Simulation summary

niobium metal in Im-3m, free-standing 1.32 nm diameter [100] nanowire, 25 atoms per repeat, 300 K, current along the wire / RPBE on rescaled r2SCAN geometries (remark: not checked against measurements; functionals differ widely on its moments; the k-mesh may miscount a channel) / ballistic conductance 29.9 G₀ / ballistic conductance per unit area 1.66 ×10¹⁵ S/m² / ballistic conductance per unit area relative to bulk 0.879 / electrical conductivity normalized to the bulk value for the same constant relaxation time 0.631
amorphous mixed oxide of indium, gallium and zinc in the atomic proportions 5:1:6, O atom (bonded to 1 In and 3 Zn; 3.69 Å from the defect) at an O vacancy holding one H (charge -1; as H on metal; the missing O was bonded to 2 In and 2 Zn; nearest metals In at 1.6 Å, In at 1.9 Å, In at 2.5 Å, Zn at 2.5 Å and Zn at 2.8 Å) / LAK on r2SCAN geometries (remark: such values missed their lab check; a learned potential made the glass; it may ionize in a larger cell; metals trap two of the electrons, and in HSE06 such forms are almost never as stable as charge +1; includes a lasting rearrangement of the glass; the sign means little, as η is near 1) / ¹⁷O C_Q -1.79 MHz